Calculated properties

| formula | space group | system | functional | remark | Sharvin conductance per width G<sub>Sh</sub>/W at a Fermi-level offset of -0.2 eV [G₀/nm] | Sharvin conductance per width G<sub>Sh</sub>/W at a Fermi-level offset of -0.1 eV [G₀/nm] | Sharvin conductance per width G<sub>Sh</sub>/W at a Fermi-level offset of +0.1 eV [G₀/nm] | Sharvin conductance per width G<sub>Sh</sub>/W at a Fermi-level offset of +0.2 eV [G₀/nm] |
|---|---|---|---|---|---|---|---|---|
| iridium | Fm-3m, cubic | freestanding 0.67 nm (111) film, 3 atomic layers thick, top surface covered by an ordered fluorine overlayer at 7.8 atoms nm⁻², T = 300 K, current ∥ [10-1] | r2SCAN | not checked against measurements | 14.0 | 13.8 | 13.9 | 14.1 |